First-principles data

PH3 bound to hydroxylated monoclinic HfO2(-111), areal OH densities: terminal 2.3/nm², bridging 2.3/nm², molecular adsorption, coverage 0.76 nm⁻² / r²SCAN+rVV10 / deformation energy of the surface 0.10 eV / deformation energy of the adsorbate 0.04 eV / interaction energy of the deformed adsorbate and surface -0.92 eV / nonlocal dispersion term of the adsorption energy -0.20 eV / zero-point energy change on adsorption 0.08 eV / highest harmonic wavenumber of the adsorbate 2479 cm-1
P42/nmc ZrO2 containing 12.5 cation% Gd, 6.25 cation% Ti and compensating vacancies on 3.12% of O sites, stress-free, Zr26Gd4Ti2O62 SQS supercell, one configuration / r²SCAN+rVV10 (remark: this method missed its lab check; the polar phase is strongly distorted) / energy relative to the polar Pca21 phase -32.2 meV per formula unit